Calculated properties

When the S_O–Oᵢ center in monoclinic hafnium dioxide [P2₁/c] is calculated with DFT-HSE06 (remark: S_O–O_i(+2) has rearranged away from the named sites), the pair binding energy (EF = Ev + Eg/2, positive = bound) is 1.42 eV.